Calculated properties

| Crystal | Symmetry | Case | Method | Remark | Result |
|---|---|---|---|---|---|
| gas-phase ligand exchange between WH2(O)F2 and SiH4 to form WH3(O)F and SiH3F | - | - | transition-state theory with Eckart tunneling on PW6B95-D3(BJ)//ωB97X-D3(BJ) (ωB97X-V for some structures) | not checked against measurements | log10 of the rate constant in cm³ molecule⁻¹ s⁻¹ (100 °C, high-pressure limit) -18.6; log10 of the rate constant in cm³ molecule⁻¹ s⁻¹ (200 °C, high-pressure limit) -17.5; log10 of the rate constant in cm³ molecule⁻¹ s⁻¹ (300 °C, high-pressure limit) -16.8; log10 of the rate constant in cm³ molecule⁻¹ s⁻¹ (400 °C, high-pressure limit) -16.2 |
| zinc-blende gallium arsenide | F-43m, #216 | Ta interstitial, charge +2, spin 3/2, about Td symmetry, nucleus: As with 4 Ga at 2.37 to 2.47 Å, 5.05 Å from the atom with the most spin, mean of 4 alike | PBEsol on HSE06 geometries | - | quadrupole coupling eQVzz/h of ⁷⁵As 57.4 MHz; net spin on the atom (in its Voronoi cell) 0.008 electrons |
| fluorinated β-Ga2O3(010), with 11.6 F per nm² | - | ligand transfer F* + SiH2Cl2 → Cl* + SiH2FCl, which hands Cl to a top Ga atom (originally bonded to 3 F and 2 O), 1.37 nm² cell | r2SCAN+rVV10 | this method missed its lab check on barriers; a lower path may exist; a more strongly bound state lies off this path; the ligand ends on another atom; the surface is metastable, as it has a lower form | overall barrier (largest rise from any state to a later one, desorption included) 0.17 eV |
| CH3CH2OH(ads) → CH2CH2OH(ads) + H(ads) on Ru(0001) at a PF3 precoverage of 2.9 nm⁻² | - | surface cell area 1.02 nm² | rev-vdW-DF2 | not checked against measurements | reaction energy (each species adsorbed separately) -0.18 eV |
| 2H-MoS2 (space group P63/mmc) with N replacing 1.56% of the S atoms (5.8×10²⁰ cm⁻³) | - | non-SOC calculation, bulk layered phase, ordered array of charge-neutral dopants, undoped lattice constants from r2SCAN+rVV10 | TASK on r2SCAN+rVV10 geometries | not checked against measurements | spectral weight kept by the unfolded band (at the Fermi surface) 50 %; share of the band on N (at the Fermi surface) 10 %; share of the band on the replaced atom before doping (at the Fermi surface) 0.5 % |
| O vacancy near an interface of the Al-doped HfO2/SiO2 bilayer on Si(001) | - | 2.3 Å into the amorphous SiO2 from interface 2, the first interface of SiO2 with HfO2, total charge 0, reaction: Si-Si + H2 → Si-H + H-Si | r2SCAN + transition-state theory with a kT/h prefactor | one path at one site in one model; not checked against measurements | log10 of the zero-point-corrected forward rate per second (at 125 °C) -10.3; log10 of the zero-point-corrected forward rate per second (at 400 °C) -0.6; log10 of the zero-point-corrected reverse rate per second (at 125 °C) -20.3; log10 of the zero-point-corrected reverse rate per second (at 400 °C) -6.5 |
| AlAs4In3 | P-43m, #215 | Pd incorporated on the Al sublattice, ordered alloy, under the most favorable growth conditions for the defect, Δμ_Pd = -0.78 eV and Δμ_Al = -1.06 eV relative to the elemental phases | r2SCAN+rVV10 with HSE06 band edges | not checked against measurements | formation energy with Fermi level in mid gap 2.28 eV |
| amorphous In-Ga-Zn oxide (In:Ga:Zn = 5:1:3) | - | O atom (bonded to 1 Ga and 3 Zn at 1.82 to 2.06 Å), defect-free, quenched sample 6 | r2SCAN meta-GGA | such values missed their lab check; a learned potential made the glass; the sign means little, as η is near 1 | quadrupole coupling C_Q of ¹⁷O 1.61 MHz; field-gradient asymmetry η 0.92 |